{"formula": "Co5Al", "sg": "P4/mmm", "xc": "LDA", "D(E) averaged from about 0.2 eV below to about 0.2 eV above EF [states/eV per atom]": 1.277, "spin polarisation in the vicinity of the Fermi level [%]": -71.86, "highest spin magnetic moment among all atomic sites [Bohr magnetons]": 1.648}
{"formula": "NbSe", "sg": "P63/mmc", "case": "on the lattice of NbS", "xc": "vdW-DF3-opt1", "D(E) averaged from about 0.2 eV below to about 0.2 eV above EF [states/eV per atom]": 0.625, "mean magnitude of the group velocity on the Fermi surface [10⁵ m/s]": 5.442}
{"formula": "MgLa2SiO6", "sg": "R-3", "xc": "evGW0@PBEsol", "computed Eg [eV]": 6.45}
{"formula": "SnGeO3", "sg": "R-3", "case": "+2% axial strain along [11-20] at fixed cross-section", "xc": "rev-vdW-DF2", "hole effective mass mh* harmonically averaged over directions [mₑ]": 0.628, "strain energy [meV/atom]": 3.017, "axial stress under uniaxial loading (tensile positive) [GPa]": 3.517}